One Cl2 molecule in densified amorphous SiO2 (at one cell's bottleneck, in a ring of 8 Si and 8 O atoms, centred 2.12 Å from the nearest atom of the undisturbed glass, closest contact Cl to O 2.65 Å) was studied in PBE0-D3(BJ) on r2SCAN+rVV10 geometries (remark: not checked against measurements; the glass is a bond-switching model; for the intact gas, which may also react with the glass; a lower path may be missing), where its permeation barrier (highest point on the lowest-barrier path through the glass, relative to the free gas) equals 3.70 eV and its percolation barrier for diffusion through the glass, measured from the deepest site equals 3.28 eV.

Within PBE0-D3(BJ) on r2SCAN+rVV10 geometries, one NO molecule in organosilicate glass (SiCOH) with one methyl group to three Si (modelled as Si30C10O55H30) (at one cell's bottleneck, centred 1.66 Å from the nearest atom of the undisturbed glass, closest contact N to H 2.18 Å) (remark: not checked against measurements; the glass is a bond-switching model; the search can miss sites where the gas takes an electron or reacts; the barrier is only a lower bound for its path; the top is approximate, as no saddle converged) is found to have a permeation barrier (highest point on the lowest-barrier path through the glass, relative to the free gas) of 0.41 eV and a percolation barrier for diffusion through the glass, measured from the deepest site of 0.65 eV.